Computed values

Q: What does RPBE on r2SCAN geometries give for the recoil ejection of Cl from the surface of aminated monoclinic HfO2(001), with 3.8 bridging NH2 and 3.8 bridging OH per nm², then modified (added HCl: 0.9 per nm²) (PKA: Cl with 1 Cl–Hf bond to the surface, depth from topmost atom: 0.25 Å, direction: outward normal, cell: 1.06 nm², temperature: 0 K) (remark: not checked against measurements)?
A: The vertical dissociation energy for removing a neutral chlorine atom at fixed geometry is 5.07 eV.

Q: What does RPBE on r2SCAN geometries give for the recoil ejection of H from the surface of HF-treated Si(110) (starting termination of one H per top Si, uptake of 3.2 HF per nm²) (PKA: H with 1 H–Si bond to the surface, depth from topmost atom: 0.03 Å, direction: outward normal, cell: 1.25 nm², temperature: 0 K) (remark: the same calculation in r2SCAN missed its lab check on differences between elements' cohesive energies)?
A: The vertical dissociation energy for removing a neutral hydrogen atom at fixed geometry is 3.71 eV.

Task: estimate the PBEsol on r2SCAN geometries result for the recoil ejection of H from the surface of Si0.5Ge0.5(100)-(2×1):H surface (initially one H per dimer atom) with HF added at a coverage of 4.9 nm⁻² (PKA: H with 1 H–Ge bond to the surface, depth from topmost atom: 0.91 Å, direction: outward normal, cell: 1.22 nm², temperature: 0 K) (remark: not checked against measurements).
Answer: vertical dissociation energy for removing a neutral hydrogen atom at fixed geometry 3.45 eV